DFT results

Crystal & Symmetry & Functional & Density of states N(E) averaged over approximately E_F ± 0.2 eV [states/eV per atom] & Spin polarization around the Fermi energy [%] & Maximum spin magnetic moment on a single atom [Bohr magnetons] \\
\hline
Sr2ZrOsO6 & No. 123 & PBEsol & 0.325 & 3.17 & 0.195 \\